First-principles data

- rhombohedral cadmium metastannate in R32, No. 155, in the ZnSnO3 lattice: DFT-PBEsol hole effective mass (harmonic mean over directions) 1.275 m_e
- LuLiSSe in C2/m: DFT-r2SCAN (remark: doubtful) hole effective mass (harmonic mean over directions) 0.507 m_e
- InAl5N6 in P3m1: DFT-r2SCAN hole effective mass (harmonic mean over directions) 0.816 m_e
- trigonal Cd5ZnSTe5 in P3m1, No. 156: r²SCAN-L hole effective mass (harmonic mean over directions) 0.270 m_e
- rhombohedral lanthanum indium aluminum oxide LaInAl2O6 in R32, No. 155: DFT-r2SCAN (remark: doubtful) hole effective mass (harmonic mean over directions) 1.749 m_e
- orthorhombic K4Li2AlGaP4 in I222, No. 23, +1.5% biaxial (001) strain at constant perpendicular cell length: DFT-PBEsol hole effective mass (harmonic mean over directions) 1.595 m_e, strain energy E_s 2.260 meV per atom, mean in-plane normal stress in the tension-positive convention 1.110 GPa
- monoclinic Sn4H8N2S2 in C2/c, No. 15, -1% biaxial strain parallel to (001): r²SCAN+rVV10 hole effective mass (harmonic mean over directions) 2.323 m_e, strain energy E_s 0.271 meV per atom, mean in-plane normal stress in the tension-positive convention -0.271 GPa
- triclinic C12H12Cl4N2Ni in P-1, No. 2: vdW-DF3-opt2 (remark: doubtful) hole effective mass (harmonic mean over directions) 4.481 m_e
- rhombohedral zinc gallium tin oxide ZnGa2SnO6 in R3, No. 146, ε = +3% along [11-20], all other strain components zero: DFT-PBEsol (remark: doubtful) hole effective mass (harmonic mean over directions) 1.927 m_e
- MgZn4STe4 in I-4m2, +3% uniaxial strain along [110]: DFT-r2SCAN hole effective mass (harmonic mean over directions) 0.304 m_e, strain energy E_s 3.254 meV per atom, σ (uniaxial, tension positive) 1.332 GPa
- RbKAg2Te2 in P-3m1: TASK hole effective mass (harmonic mean over directions) 0.233 m_e
- hexagonal antimony trifluoride in P63/mmc, No. 194: HSE03 (remark: doubtful) hole effective mass (harmonic mean over directions) 1.699 m_e
- trigonal Ga2Al4As5P in P3m1, No. 156: DFT-r2SCAN hole effective mass (harmonic mean over directions) 0.250 m_e, 50th-percentile optical transition energy 4.740 eV
- monoclinic ScSbSe3 in P21/m, No. 11, +1.6% biaxial (001) strain at constant perpendicular cell length: rVV10 hole effective mass (harmonic mean over directions) 0.573 m_e, strain energy E_s 4.344 meV per atom, mean in-plane normal stress in the tension-positive convention 1.544 GPa
- HfS2 in P42/nmc: TASK hole effective mass (harmonic mean over directions) 0.471 m_e
- trigonal sodium iron aluminum hydride NaFeAlH6 in P312, No. 149, +1.5% biaxial strain parallel to (0001): WC (remark: doubtful) hole effective mass (harmonic mean over directions) 6.419 m_e